protonolysis reaction NbF$_5$(g) + CH$_3$SH(g) → Nb(CH$_3$S)F$_4$(g) + HF(g) by ωB97M-V//ωB97X-D3(BJ) (remark: this method missed its lab check on activation energies; the saddle lies below the separated products) => ΔH‡ (298 K, singlet path, vs. separated reactants) 34.2 kJ/mol